DFT results

When gaseous Si(nPr)⁻ (anion of: propylsilicon) is calculated with ωB97M-V//ωB97X-D3(BJ), the lowest-energy spin multiplicity is 3.
When tetrakis(dimethylamido)hafnium adsorbed on a full inhibitor layer of butylphosphonic acid (bound by BuPO3H2 → PC4H10O3* + ½ H2; 5.4 per nm²), less one molecule per cell, on clean tungsten (110) surface (in-plane cell area 1.48 nm²) is calculated with transition-state theory on r2SCAN+rVV10 (remark: not checked against measurements; the reference layer relaxed to a lower form; with estimated vibrations), the log10 of the molecular desorption rate constant in s⁻¹ at 150 °C is 11.8.
We ran r2SCAN on HSE06 geometries on Ge on N's site in β-Si3N4 (space group P63/m) (charge +2, spin 1/2, on the N site with 3 Si at a mean 1.73 Å, about C1 symmetry, nucleus: N with 3 Si at 1.71 to 1.74 Å, 2.95 Å from the atom with the most spin) (remark: this charge is never the stable one; in a test radical the isotropic part was over 25% off the all-electron value) and found that its isotropic ¹⁴N hfcc is 14.6 MHz and its ¹⁴N anisotropic hyperfine constant b (A∥ = a + 2b) is 4.35 MHz.
We ran r2SCAN on r2SCAN+rVV10 geometries on a C atom (bonded to O and W, and to O of the surface) of intact adsorbed W(CO)6 on hydroxylated monoclinic HfO2(-111), with 2.3 terminal OH and 2.3 bridging OH per nm² (coverage 0.76 per nm²) (remark: a bond of the surface opens) and found that its Bader charge on C in the ground state is 1.20 e.
When the gas-phase reaction MoO2Br2 + SiH(NH2)3 → MoH(O)(OSi(NH2)3)Br2 (second reactant: a molecular model of a hydride on nitride; surface modeled: silicon nitride) is calculated with PBE0-D3(BJ)//ωB97X-D3(BJ) (ωB97X-V for some structures) (remark: not checked against measurements; another of the model's groups binds in the highest saddle, which may lie too low), the enthalpy of activation at 298 K (singlet pathway, from separated reactants) is 9.3 kJ mol⁻¹.
When Zr(NMe2)4 adsorbed on hydroxylated wurtzite ZnO(10-10), with 3.0 terminal OH, 3.0 bridging OH and 3.0 H2O per nm² (coverage 0.75 per nm², reacted: ZrC8H25N4 (with H from the surface, on O), 1 C-H bond opened and 1 N-H bond formed) is calculated with RPBE-D3//r2SCAN+rVV10 (remark: not checked against measurements; other products may be lower), the reactive adsorption energy relative to the gas-phase molecule (negative = exothermic) is -2.11 eV.
We ran r2SCAN + T-matrix and Boltzmann transport on Ge on Si's site in 3C-SiC (space group F-43m) (neutral, 1e20 defects/cm³) (remark: this method missed its lab check; may not be converged in the phonon mesh) and found that its lattice thermal conductivity at 300 K with defect scattering from the mass difference only is 269 W m⁻¹ K⁻¹ and its phonon thermal conductivity at 300 K with defect-induced force-constant changes but no mass difference is 478 W m⁻¹ K⁻¹.
We ran HSE06 ΔSCF on r2SCAN geometries on Hf on In's site next to interstitial O in bixbyite In2O3 (space group Ia-3) (charge +1, on the In site with 6 O at 2.13 to 2.23 Å, atom: Hf with 7 O at 2.08 to 2.19 Å, part of the defect) (remark: such values missed their lab check, which had only other elements; the frozen core may make Hf's shifts 10 to 20% too large) and found that its Hf 4f BE shift referenced to the hafnium-on-indium defect with charge +1 is -0.16 eV.
We ran PBEsol (partly with r2SCAN force constants) + T-matrix and Boltzmann transport on V_N in α-gallium mononitride (charge state +3, free-carrier scattering neglected, defect concentration 1 × 10²⁰ cm⁻³, T = 300 K, RTA) (remark: the same calculation in r2SCAN missed its lab check on dopants that give free carriers; the defect's scattering is probably a little low; a lower structure may have been missed; this charge state may not be the stable one) and found that its upper cutoff frequency for 50% of the cumulative phonon thermal conductivity is 1.9 THz and its phonon mean free path at 50% cumulative thermal conductivity is 670 nm.
When an O atom (bonded to 1 In, 1 Ga and 2 Zn at 1.91 to 2.21 Å) in amorphous In-Ga-Zn oxide (In:Ga:Zn = 1:1:2) (defect-free, quenched sample 1) is calculated with r2SCAN with semicore states (remark: such values missed their lab check; a learned potential made the glass; the sign means little, as η is near 1), the ¹⁷O quadrupolar coupling constant C_Q is -2.03 MHz.
We ran HISS on a Hg_Zr center in baddeleyite (zirconium(IV) oxide) (overall spin moment 1 μB when the defect charge is -1, 0 μB when it is -2) (remark: one charge is never the lowest (negative U); such values missed their lab check) and found that its vertical emission energy for radiative electron capture at charge state -1 is 3.18 eV and its vertical excitation energy from the defect level to the CBM, initial charge state -2 is 5.35 eV.
We ran transition-state theory on r2SCAN+rVV10 on the reaction [C2H3O2]* + Hf(NMe2)4 → NMe2* + [C2H3O2]Hf(NMe2)3* (Hf(NMe2)4 = tetrakis(dimethylamido)hafnium) at a full inhibitor layer of acetic acid (bound by AcOH + OH* → C2H3O2* + H2O; 5.7 per nm²), less one molecule per cell, on OH-terminated wz-CoO(0001), 5.7 bridge-bonded OH per nm², a model for cobalt's native oxide (lateral cell area 1.40 nm², under 10 Pa of gas) (remark: not checked against measurements; from a constrained structure, not a true saddle; other bonds change too; the product can fall back, so it assumes a further step that takes 1 s; the top may be a constrained point on the way into the layer; with estimated vibrations) and found that its base-10 logarithm of the per-site net rate in s⁻¹ at 150 °C, assuming no competing reactions is -20.5, its base-10 logarithm of the per-site net rate in s⁻¹ at 250 °C, assuming no competing reactions is -18.2 and its base-10 logarithm of the per-site net rate in s⁻¹ at 350 °C, assuming no competing reactions is -18.1.
We ran ωB97M-V//PBE0-D3(BJ) on the gas-phase reaction InH2(OiPr) → InH + iPrOH (remark: not checked against measurements) and found that its single-step enthalpy barrier at 298 K is 187.0 kJ mol⁻¹, its single-step Gibbs free energy barrier at 298 K and 1 bar is 186 kJ mol⁻¹, its single-step Gibbs free energy barrier at 500 K and 1 bar is 187 kJ mol⁻¹ and its single-step Gibbs free energy barrier at 700 K and 1 bar is 188 kJ mol⁻¹.
We ran DFT-HSE06 on an O vacancy near the interface of amorphous Al2O3 on amorphous InGaZn4O7 (6.7 Å into the amorphous InGaZn4O7 from interface 2, total charge 0, reaction: the O vacancy + H2 → 2 H on its cations) (remark: one path at one site in one model; the products have a lower arrangement; not checked against measurements) and found that its final-state energy on the reaction path, measured from the unreacted neutral site and isolated H2 is 0.61 eV.
We ran DFT-PBEsol on polar orthorhombic (Pca21) Hf0.5Zr0.5O2 with Cd on 9.38% of the cation sites and compensating vacancies on 4.69% of the O sites (cell and ions relaxed to zero stress, single Zr15Hf14Cd3O61 SQS cell) (remark: the polar phase is strongly distorted; a more distorted form of the stress-free polar phase is lower; linear only in small fields) and found that its mean static k value at fixed strain is 30.9, its κ along the long axis a (static, fixed strain) is 23.7, its static dielectric constant along b at fixed strain is 29.8 and its εcc(0) at fixed strain, c being the polar axis is 39.2.
When SiH2(NMe2)2 adsorbed on bare NiAl(110) (intact molecule, surface coverage 1.08 nm^-2) is calculated with rev-vdW-DF2, the shortest adsorbate–surface Si–Ni distance is 2.29 Å.